According to r2SCAN+rVV10//rev-vdW-DF2, HCl(ads) → Cl(ads) + H(ads) on Ni/Si-terminated NiSi(111) with a preadsorbed Cl coverage of 6.9 nm⁻² (1.16 nm² cell) (remark: the same calculation in rev-vdW-DF2 missed its lab check on clean surfaces' barriers) has an activation barrier from the adsorbed reactant of 0.65 eV, an energy of the transition state relative to the gas-phase reactant of 0.36 eV and an energy of the transition state less that on the clean surface, both relative to the gas of 0.63 eV.
At the optB88-vdW//rev-vdW-DF2 level, the reaction Al(CH3CH(CH2)CH3)2(CH3O)* → Al(CH3CH(CH2)CH3)2* + CH3O* on Al-terminated D023-ZrAl3(110) (remark: the same calculation in rev-vdW-DF2 missed its lab check) shows an activation barrier from the adsorbed reactant of 0.74 eV and an energy of the transition state relative to the gas-phase reactant of -1.52 eV.
According to optB88-vdW//rev-vdW-DF2, Mo(NH$_{3}$)P(PF$_{3}$)$_{3}$* dissociation to Mo(NH$_{3}$)(PF$_{3}$)$_{3}$* and P* on the Mo/N termination of β-Mo$_{2}$N(001) (remark: the same calculation in rev-vdW-DF2 missed its lab check; the barrier may be too low, as DFT didn't follow the whole path) has an activation barrier from the adsorbed reactant of 0.25 eV.
At the optB88-vdW//rev-vdW-DF2 level, *CHCHN → *C$_{2}$H$_{2}$ + *N on Ni$_{2}$Al$_{3}$(10$\bar{1}$1) (Al-terminated) (remark: the same calculation in rev-vdW-DF2 missed its lab check; the surface itself rearranges; a much lower path may exist) shows an activation barrier from the adsorbed reactant of 1.20 eV.
According to optB88-vdW//rev-vdW-DF2, the reaction CH2N* → HCN* + H* on Si-terminated Mo3Si(110) precovered with 17.7 Si per nm² (1.35 nm² cell) (remark: the same calculation in rev-vdW-DF2 missed its lab check on clean surfaces' barriers; the surface itself rearranges; the layer rearranges into a higher form than its reference, and a lower one may exist; the search may have missed a lower arrangement of the layer) has an activation barrier from the adsorbed reactant of 1.50 eV.
According to optB88-vdW//rev-vdW-DF2, *HCOOH → *HCOO + *H on Ru(0001) predosed with oxygen to 9.8 atoms nm⁻² (1.02 nm² cell) (remark: the same calculation in rev-vdW-DF2 missed its lab check on clean surfaces' barriers) has an activation barrier from the adsorbed reactant of 0.74 eV, a reverse activation barrier from the separately adsorbed products of 1.05 eV and an energy of the transition state less that on the clean surface, both relative to the gas of 0.31 eV.
According to RPBE//rev-vdW-DF2, H$_{2}$O$_{2}$(ads) → OOH(ads) + H(ads) on Rh(111) at a PF$_{3}$ precoverage of 3.0 nm⁻² (1.01 nm² cell) (remark: only an estimate, as no saddle converged; further bonds break past the saddle) has an activation barrier from the adsorbed reactant of 0.72 eV.
At the rev-vdW-DF2 level, the reaction Al(iPr-amd)Cl2* → Al(iPr-amd)Cl* + Cl* on Al/Cu-terminated η2-CuAl(001) (axes b < c < a) (iPr-amd: N,N'-diisopropylacetamidinate) (remark: this method missed its lab check) shows an activation barrier from the adsorbed reactant of 0.01 eV and an energy of the transition state relative to the gas-phase reactant of -1.68 eV.
According to rev-vdW-DF2, the reaction Co(iPr-amd)2* → Co(CH3CH(CH2)NC(CH3)NCH(CH3)CH3)(iPr-amd)* + H* on Co/Si-terminated CoSi(100) precovered with 5.1 Cl per nm² (1.56 nm² cell, iPr-amd: N,N'-diisopropylacetamidinate) (remark: this method missed its lab check on clean surfaces' barriers; includes a transfer of charge that depends on the cell, and is probably overstated; the surface itself rearranges; the layer rearranges into a higher form than its reference, and a lower one may exist) has an activation barrier from the adsorbed reactant of 1.34 eV.
According to RPBE//rev-vdW-DF2, the reaction Al(CH3CH(CH2)CH3)2(acac)* → Al(CH3CH(CH2)CH3)(acac)* + CH3CH(CH2)CH3* on Al/Cu-terminated θ-CuAl2(101) (acac: acetylacetonate) (remark: the reactant is unbound in this method, so this means little) has an activation barrier from the adsorbed reactant of 0.60 eV.
According to optB88-vdW//rev-vdW-DF2, the reaction HfCp2Cl2* → Hf(cyclo[CCHCHCHCH])CpCl2* + H* on Hf/N-terminated HfN(100) (remark: the same calculation in rev-vdW-DF2 missed its lab check; the barrier may be too low, as DFT didn't follow the whole path) has an activation barrier from the adsorbed reactant of 0.33 eV and an energy of the transition state relative to the gas-phase reactant of -1.67 eV.
According to RPBE//rev-vdW-DF2, HCHO* → CH$_{2}$* + O* over Mo(110) carrying 1.1 PhMe/nm² (1.75 nm² cell) has an activation barrier from the adsorbed reactant of 0.41 eV and a reverse activation barrier from the separately adsorbed products of 1.86 eV.
According to r2SCAN+rVV10//rev-vdW-DF2, the reaction Ir(CH2CHCHCH2)(Cp)* → Ir(CH2CHCCH2)(Cp)* + H* on Ir(211) precovered with 7.7 O per nm² (1.82 nm² cell) (remark: the same calculation in rev-vdW-DF2 missed its lab check on clean surfaces' barriers; the barrier may be too high, as the path starts above the reactants' lowest state) has an activation barrier from the adsorbed reactant of 1.44 eV and an energy of the transition state relative to the gas-phase reactant of -1.60 eV.
At the rev-vdW-DF2 level, the surface reaction Al(N(CH$_{3}$)$_{2}$)3(ads) → Al(N(CH$_{3}$)$_{2}$)2(ads) + N(CH$_{3}$)$_{2}$(ads) on RuAl(110) with mixed Al/Ru termination (remark: this method missed its lab check) shows an activation barrier from the adsorbed reactant of 0.59 eV and an energy of the transition state relative to the gas-phase reactant of -2.37 eV.
At the rev-vdW-DF2 level, the reaction SiBr3Cl* → SiBr3* + Cl* on Mo/Si-terminated tetragonal MoSi2(110) (remark: this method missed its lab check; the barrier may be too low, as DFT didn't follow the whole path) shows an activation barrier from the adsorbed reactant of 0.41 eV and an energy of the transition state relative to the gas-phase reactant of -2.07 eV.
According to r2SCAN+rVV10//rev-vdW-DF2, SiH$_{3}$CH$_{3}$(ads) → CH$_{3}$(ads) + SiH$_{3}$(ads) on TaSi$_{2}$(10$\bar{1}$2) (Si termination, Br precoverage 7.9 nm⁻²) (1.53 nm² cell) (remark: the same calculation in rev-vdW-DF2 missed its lab check on clean surfaces' barriers; the surface itself rearranges; an adsorbed state may be short-lived; the layer has a lower arrangement that the search missed; the layer rearranges into a higher form than its reference, and a lower one may exist; may include a further rebuilding of the surface) has an activation barrier from the adsorbed reactant of 4.22 eV and a reverse activation barrier from the separately adsorbed products of 2.44 eV.
At the optB88-vdW//rev-vdW-DF2 level, the reaction CHOH* → COH* + H* on Si-terminated HfSi(210) (axes b < c < a) (remark: the same calculation in rev-vdW-DF2 missed its lab check) shows an activation barrier from the adsorbed reactant of 1.18 eV.
According to optB88-vdW//rev-vdW-DF2, the reaction Ni(iPr-amd)2* → Ni(iPr-amd)* + iPr-amd* on Al/Ni-terminated NiAl(110) precovered with 8.5 H per nm² (1.64 nm² cell, iPr-amd: N,N'-diisopropylacetamidinate) (remark: the same calculation in rev-vdW-DF2 missed its lab check on clean surfaces' barriers; the barrier may be far too high, as the path may not begin at the reactant's lowest pose; the surface itself rearranges; DFT didn't follow the whole path) has an activation barrier from the adsorbed reactant of 0.52 eV.
At the RPBE//rev-vdW-DF2 level, Si$_{2}$H$_{6}$* dissociation to 2 SiH$_{3}$* on the Si termination of NbSi$_{2}$(10$\bar{1}$2), precovered with 13.7 Si per nm² (1.53 nm² cell) (remark: the layer has a lower arrangement that the search missed; the reactant is unbound in this method, so this means little) shows an activation barrier from the adsorbed reactant of 1.16 eV.
According to r2SCAN+rVV10//rev-vdW-DF2, the reaction Pt(CH3)2(CO)2* → Pt(CH3)(CO)2* + CH3* on Si-terminated PtSi(011) (axes b < a < c) precovered with 5.7 Cl per nm² (1.58 nm² cell) (remark: the same calculation in rev-vdW-DF2 missed its lab check on clean surfaces' barriers; the surface itself rearranges) has an activation barrier from the adsorbed reactant of 1.86 eV.
According to r2SCAN+rVV10//rev-vdW-DF2, bond scission in SiCl$_{3}$N(CH$_{3}$)$_{2}$* to give N(CH$_{3}$)$_{2}$* and SiCl$_{3}$* on ZrSi$_{2}$(021) with Si termination (axis convention c < a < b) (remark: the same calculation in rev-vdW-DF2 missed its lab check; a lower path, on which other bonds change too, may exist; only an estimate, as no saddle converged) has an activation barrier from the adsorbed reactant of 1.50 eV and an energy of the transition state relative to the gas-phase reactant of 0.80 eV.
According to optB88-vdW//rev-vdW-DF2, the bond-breaking step that turns adsorbed HCO into adsorbed CH plus oxygen adatom on Si/Ti-terminated Ti$_{5}$Si$_{3}$(0001) (remark: the same calculation in rev-vdW-DF2 missed its lab check; the program warned about an electronic state) has an activation barrier from the adsorbed reactant of 0.37 eV.
According to RPBE//rev-vdW-DF2, Co(CO)$_{3}$(NO)(ads) → Co(CO)$_{2}$(NO)(ads) + CO(ads) on CoSi$_{2}$(111) (Si termination, I precoverage 5.4 nm⁻²) (1.12 nm² cell) (remark: DFT didn't follow the whole path; the reactant is unbound in this method, so this means little) has an activation barrier from the adsorbed reactant of 2.19 eV.